hydroxylated α-cristobalite SiO2(101) with 4.9 single silanols per nm², reaction O-Si(nPr)Cl2* + H2O → O-SiCl2(OH)* + C3H8 (co-reactant's ligand exchange; following O-H* + Si(nPr)Cl3 → O-Si(nPr)Cl2* + HCl; the grafted Si is bonded to one O of the surface), 1.63 nm² cell by ωB97M-V//r2SCAN+rVV10 (remark: r2SCAN+rVV10 missed its lab check on barriers; a higher saddle may lie on the way) => forward reaction barrier from the adsorbed state 2.38 eV, relative energy of the transition state (zero = separated reactants) 1.70 eV, barrier for the back reaction of the adsorbed products 2.89 eV